Crystal, Space group, Case, Theory, Remark, Result
Hf4Pt4ZnCd3, "P-1, no. 2", -, DFT-r2SCAN, -, calculated E_gap 0.0 eV
Ag3Cu2, "I4/mmm, no. 139", -, MACE-MPA-0 (machine-learned potential), -, lowest q = 0 optical phonon frequency ν_opt (minus sign if imaginary) 73.27 cm-1
HfZr2(10-10) surface, "P6/mmm, no. 191", 4.3 Å thick layer, DFT-r2SCAN, -, vacuum work function 3.4 eV
Mg5Zn, "P4/mmm, no. 123", "neutral oxygen at an interstitial site, 54-atom simulation cell, Zn-rich chemical potentials", DFT-r2SCAN, -, E_form -4.4 eV
Ta4Rh, I4/m, "(110) surface, 5.0 Å film", DFT (LDA), -, electronic density of states near the Fermi level (within about 0.2 eV) 1.496 states/eV per atom
LaTaO4, Cmc21, "(110) surface, 11.4 Å film", DFT-HSE06, -, surface energy γ 0.9 J/m2
Hf3ZrRh4Cu4Zn4, "I222, no. 23", -, SG4, doubtful: it includes the strain energy of another functional's geometry, energy relative to the composition-weighted average of HfRhCuZn and ZrRhCuZn in their I-4m2 forms 0.075 meV per atom
HfSc5Au8, "Cmmm, no. 65", -, DFT-HSE06, -, ΔEf -0.7 eV atom⁻¹
Sn2InSbTe5, "P21, no. 4", "substitutional cadmium impurity at the antimony site, substitution level 1/4", MACE-MPA-0 (machine-learned potential), doubtful: it includes the strain energy of another functional's geometry, substitution energy -0.2 eV
MgCN2, "R-3m, no. 166", "substitutional selenium impurity at the magnesium site, x_Se = 12.5%", DFT-HSE06, -, unit cell dimension c 14.14 Å; mean dopant-site bond length (CN = 6) 2.413 Å; per-atom volume change ΔV/V0 3.975 %
TaW3Mo8(001) surface, "Immm, no. 71", 9.4 Å thick layer, DFT-PBEsol, -, vacuum work function 4.0 eV
In3Ga2AlSb6, "P2, no. 3", "neutral oxygen at an interstitial site, 24-atom cell, μi = μi(pure element)", r²SCAN+D3(BJ), -, E_form -2.2 eV
ScAlTiO5, "Cmc21, no. 36", "substitutional phosphorus impurity at the oxygen site (site 1 of 5), substitution level 1/30", DFT-r2SCAN, -, net spin magnetic moment per cell 1 μ_B; max. atomic spin moment ms 0.554 μ_B
V2RhPt3, Pmm2, "(110) surface, 8.7 Å film", HISS, -, vacuum work function 5.0 eV
SiSe, "Cmc21, no. 36", "two-dimensional (2D) nanosheet, number of layers: 3", rVV10, -, cleavage energy 0.4 J/m2
La2OSe2(110) surface, "Cmc21, no. 36", 4.0 Å thick layer, HISS, doubtful: it includes the strain energy of another functional's geometry, surface energy γ 0.7 J/m2
BiInSe3(010) surface, "Pnma, no. 62", 4.1 Å thick layer, BLYP, doubtful: it includes the strain energy of another functional's geometry, surface energy γ 0.1 J/m2
MnFe3Ni2, "C2/m, no. 12", -, MEAM (force field), without LO-TO splitting, highest optical phonon frequency at Γ 274 cm-1
Zr3CoBi, "P21/m, no. 11", -, HSEsol, -, calculated E_gap 0.0 eV
TaNi4Ga(010) surface, "C2/m, no. 12", 11.7 Å thick layer, r²SCAN+rVV10, doubtful: it includes the strain energy of another functional's geometry, surface energy γ 2.9 J/m2
SrCa8Pd6, "R-3, no. 148", -, SCAN+rVV10, doubtful: it includes the strain energy of another functional's geometry, ΔEf -0.6 eV atom⁻¹
ordered In0.25Ga0.75Sb, "Pmm2, no. 25", "neutral antimony vacancy defect (next to 4 Ga), 32-atom cell, μi = μi(pure element)", MACE-MPA-0 (machine-learned potential), doubtful, E_form 2.5 eV
Hf3Ti2In3(11-20) surface, "P63/mcm, no. 193", 8.2 Å thick layer, DFT-r2SCAN, -, calculated E_gap 0.0 eV
WC-type ZrTe, -, -, PET-OMAD-S (machine-learned potential), -, "C44 103.3 GPa; Hill-averaged Poisson ratio 0.235; polycrystalline longitudinal elastic wave velocity vl 4.886 km s⁻¹; speed of sound (shear waves, polycrystal) 2.877 km s⁻¹; θD^el 331.9 K"